[r²SCAN+rVV10] Cl-terminated Si(001)-2×1 (except at the reaction site), reaction SiF4(g) → SiF3* + F* (dissociative adsorption) at the two atoms of one dimer (bare Si and bare Si), 2.36 nm² cell (remark: not checked against measurements): reactant Ead (negative for exothermic adsorption) = -0.33 eV, energy change on forming the product from the separated reactants = -1.82 eV
[HSE06-D3(BJ)//r²SCAN+rVV10] alpha-cristobalite SiO2 (101) surface, single silanol coverage 4.9 /nm², reaction O-H* + Y(MeCp)3 → O-Y(MeCp)2* + MeCpH (first ligand exchange), 1.63 nm² cell (remark: not checked against measurements): pre-reaction adsorption energy, negative when bound = -1.44 eV, ΔE_rxn from the separated reactants to the separated products = -0.92 eV, E(separated products, best site found) − E(separated reactants) = -1.16 eV, reaction energy from separated reactants to adsorbed products, before desorption = -1.68 eV, desorption energy E_des (gaseous product) = 0.76 eV